Computed values

When a surface Mo atom (bonded to 10 Mo, and to Br of the adsorbate; level with the adsorbate-free surface's top heavy atom; one of 3 alike) beside reacted HBr (split into Br (on Mo) and H (on Mo)) on pristine molybdenum (110) substrate (coverage 0.89 per nm²) is calculated with r2SCAN on r2SCAN+rVV10 geometries (remark: other products may be lower), the Bader charge of Mo (ground state) is 0.08 e and the Bader charge of Mo (with the core hole, counting its charge) is -0.34 e.